Calculated properties

compound	case	theory	remark	result
α-quartz SiO2(0001) surface with 9.7 geminal OH groups per nm²	etch step (*O)2SiF2 + CF2(g) → (*O)SiF2-CF2-*O (CF2 inserting into the Si-O back bond), supercell cross-section 1.44 nm²	HSE06-D3(BJ)//r²SCAN+rVV10 with a CCSD(T) cluster correction	not checked against measurements	E_ads = E(surface + reactant) − E(surface) − E(reactant) -0.44 eV; energy of reaction (infinitely separated reactants to product) 0.04 eV
mono-Cl-terminated Ge(100)-(2×1) (one Cl bonded to each dimer atom)	etch step H(g) → H (on its neighbour Ge), with the surface's Ge-Ge parted (the first reaction of H• near the Ge-Ge back bond of (*Ge)2GeCl2; once the site has reacted with 1 Cl2), 1.28 nm^2 surface supercell	HSE06-D3(BJ)//r²SCAN+rVV10 with a ωB97M-V cluster correction	not checked against measurements; includes the strain of a crowded layer	E_ads of the reactant prior to reaction (more negative = stronger binding) 0.00 eV; product energy with respect to the separated reactants -1.06 eV
bare GaAs(111)B surface in its (2×2) phase	reaction H2(g) → H* + H* (dissociative adsorption) at two atoms of one trimer (bare As and bare As), periodic surface cell, 1.66 nm²	HSE06-D3(BJ)//r²SCAN+rVV10	not checked against measurements	adsorption energy before reaction, E(adsorbed) − E(separated) -0.08 eV; E_rxn (product vs. separated reactants) 0.08 eV
mono-F-terminated Si(111), one F per top-layer Si	etch step (*Si)3Si• + XeF2(g) → (*Si)3SiF + XeF(g) (the dangling bond taking F from XeF2), 1.15 nm^2 surface supercell	HSE06-D3(BJ)//r²SCAN+rVV10	not checked against measurements	E_ads of the reactant prior to reaction (more negative = stronger binding) -0.18 eV; overall reaction energy, separated reactants to separated products -3.14 eV; energy of reaction from the isolated reactants to the adsorbed products, without desorption -3.28 eV; desorption energy (E_des) of the gas-phase product 0.14 eV
Si0.5Ge0.5(001) 2×1 surface with spectator H adatoms away from the reaction site, its in-plane lattice fixed to that of Si (−2.0% strain)	reaction SiH2Cl2(g) → SiH2Cl* + Cl* (dissociative adsorption) at the two atoms of one dimer (bare Si and bare Si), periodic surface cell, 2.36 nm²	RPBE//r²SCAN+rVV10	not checked against measurements; one random arrangement of the alloy	adsorption energy before reaction, E(adsorbed) − E(separated) 0.15 eV; E_rxn (product vs. separated reactants) -1.57 eV
fluorinated w-ZnO(10-10) (11.9 F/nm²)	ligand transfer F* + Hhfac → hfac* + HF, which hands hfac to a top Zn atom (originally bonded to 4 F and 1 O), 1.34 nm^2 surface supercell	ωB97M-V//r²SCAN+rVV10	not checked against measurements; the surface is metastable, as it has a lower form	E_ads of the reactant prior to reaction (more negative = stronger binding) -0.93 eV; overall reaction energy, separated reactants to separated products -0.38 eV; energy of reaction from the isolated reactants to the adsorbed products, without desorption -0.66 eV; desorption energy (E_des) of the gas-phase product 0.28 eV
hydroxylated monoclinic HfO2(-111), with 2.3 terminal OH and 2.3 bridging OH per nm²	reaction OH* + EtSH → SEt* + H2O (surface group's replacement), 1.31 nm² cell	rev-vdW-DF2//r²SCAN+rVV10	not checked against measurements	adsorption energy before reaction, E(adsorbed) − E(separated) -0.97 eV; reaction energy ΔE, separated reactants → separated products 0.11 eV; reaction energy for the lowest-energy site found, between separated reactants and separated products -0.10 eV; energy of reaction from isolated reactants to adsorbed products, before any product desorbs -0.84 eV; E_des of the gaseous product 0.95 eV
4H-SiC(0001) that is otherwise covered with H	reaction CH3Cl(g) → CH3* + Cl* (dissociative adsorption) at two neighbouring top atoms (bare Si and bare Si), periodic surface cell, 0.98 nm²	HSE06-D3(BJ)//r²SCAN+rVV10	not checked against measurements; its electronic state is in doubt	adsorption energy before reaction, E(adsorbed) − E(separated) -0.48 eV; E_rxn (product vs. separated reactants) -5.11 eV
hydroxylated (001) surface of anatase TiO2, bearing 4.7 terminal OH groups per square nanometre	reaction OH* + aniline → NHPh* + H2O (surface group's replacement), periodic surface cell, 1.28 nm²	HSE06-D3(BJ)//r²SCAN+rVV10	not checked against measurements	adsorption energy before reaction, E(adsorbed) − E(separated) -1.19 eV; reaction energy ΔE, separated reactants → separated products 0.28 eV; energy of reaction from isolated reactants to adsorbed products, before any product desorbs 0.03 eV; E_des of the gaseous product 0.26 eV
a-InGaZnO4 with 6.9 OH/nm²	reaction O-Ti(OiPr)3* + H2O → O-Ti(OH)(OiPr)2* + iPrOH (co-reactant's ligand exchange; following O-H* + Ti(OiPr)4 → O-Ti(OiPr)3* + iPrOH; the grafted Ti is bonded to one O and one OH of the surface), periodic surface cell, 1.16 nm²	rev-vdW-DF2//r²SCAN+rVV10	not checked against measurements; one patch of a glass that a learned potential made	adsorption energy before reaction, E(adsorbed) − E(separated) -0.97 eV; reaction energy ΔE, separated reactants → separated products 0.07 eV; reaction energy for the lowest-energy site found, between separated reactants and separated products 0.05 eV; energy of reaction from isolated reactants to adsorbed products, before any product desorbs -0.46 eV; E_des of the gaseous product 0.53 eV
β-Si3N4(0001) with 6.0 NH2 and 6.0 NH per nm²	reaction N-SiH2I* + NH2 → N-SiHI* + NH3 (hydrogen abstraction by a radical; following N-H* + SiH2I2 → N-SiH2I* + HI; the grafted Si is bonded to one NH of the surface), 1.50 nm² cell	HSE06-D3(BJ)//r²SCAN+rVV10 with a ωB97M-V cluster correction	not checked against measurements; no other adsorption site was searched	E(pre-reaction complex) − E(surface) − E(gas-phase reactant) -0.22 eV
uncovered TiN(100) surface	reaction SiH4 → SiH3* + H* (dissociative adsorption), periodic surface cell, 1.16 nm²	r²SCAN+rVV10	not checked against measurements; its electronic state is in doubt	adsorption energy before reaction, E(adsorbed) − E(separated) -0.48 eV; E_rxn (product vs. separated reactants) -0.28 eV
clean copper (111) surface	reaction WCl5 → WCl4* + Cl* (dissociative adsorption), periodic surface cell, 0.88 nm²	r²SCAN+rVV10	not checked against measurements	adsorption energy before reaction, E(adsorbed) − E(separated) -2.81 eV; E_rxn (product vs. separated reactants) -2.85 eV; reaction energy relative to the separated reactants, product at the best site found -3.12 eV
hydroxylated m-ZrO2(001) with 7.5 bridging OH groups per nm²	reaction O-H* + Zr(NMe2)4 → O-Zr(NMe2)3* + HNMe2 (first ligand exchange), periodic surface cell, 1.07 nm²	rev-vdW-DF2//r²SCAN+rVV10	not checked against measurements; crowded by its periodic images	adsorption energy before reaction, E(adsorbed) − E(separated) -1.75 eV
α-phase Al2O3(0001) surface after hydroxylation, with an areal density of bridging OH of 15.3 nm⁻²	reaction O-H* + SiMe2(NMe2)2 → O-SiMe2(NMe2)* + HNMe2 (first ligand exchange), periodic surface cell, 1.37 nm²	r²SCAN+rVV10	not checked against measurements	adsorption energy before reaction, E(adsorbed) − E(separated) -0.83 eV; reaction energy ΔE, separated reactants → separated products -0.94 eV; energy of reaction from isolated reactants to adsorbed products, before any product desorbs -1.43 eV; E_des of the gaseous product 0.48 eV
HfF4 surface with (100) orientation	ligand transfer F* + BBr3 → Br* + BFBr2, which hands Br to a top Hf atom (originally bonded to 6 F), 1.52 nm^2 surface supercell	ωB97M-V//r²SCAN+rVV10	not checked against measurements	E_ads of the reactant prior to reaction (more negative = stronger binding) -0.70 eV; overall reaction energy, separated reactants to separated products -0.48 eV; energy of reaction from the isolated reactants to the adsorbed products, without desorption -0.70 eV; desorption energy (E_des) of the gas-phase product 0.22 eV
clean InN (10-10)	reaction H2O(g) → OH* + H* (dissociative adsorption; OH goes to the In atom and H to the N atom) at two bonded surface atoms (bare In and bare N), periodic surface cell, 1.61 nm²	HSE06-D3(BJ)//r²SCAN+rVV10	not checked against measurements	adsorption energy before reaction, E(adsorbed) − E(separated) -0.82 eV; E_rxn (product vs. separated reactants) -2.28 eV
clean (010)-oriented β-Ga2O3 slab	ligand transfer O* + COCl2 → O-COCl* + Cl*, which hands Cl to a top Ga atom (originally bonded to 3 O), 1.37 nm^2 surface supercell	rev-vdW-DF2//r²SCAN+rVV10	not checked against measurements; the surface is metastable, as it has a lower form	E_ads of the reactant prior to reaction (more negative = stronger binding) -0.75 eV; product energy with respect to the separated reactants -2.58 eV; reaction energy relative to the separated reactants, at the most favorable site found -3.29 eV
clean Si(001)-(2×1) with a subsurface Sn atom under the reaction site	reaction Si2H6(g) → Si2H5* + H* (dissociative adsorption) at the two atoms of one dimer (bare Si and bare Si), periodic surface cell, 2.36 nm²	rev-vdW-DF2//r²SCAN+rVV10	not checked against measurements	adsorption energy before reaction, E(adsorbed) − E(separated) -0.56 eV; E_rxn (product vs. separated reactants) -2.21 eV
AlN (0001) face covered with adsorbed hydrogen	reaction GaCH3(g) + H* → GaH(CH3)* (insertion in a surface bond) at a surface Al atom, 0.75 ML H coverage, 1.00 nm² surface cell	HSE06-D3(BJ)//r²SCAN+rVV10	not checked against measurements	adsorption energy before reaction, E(adsorbed) − E(separated) -2.99 eV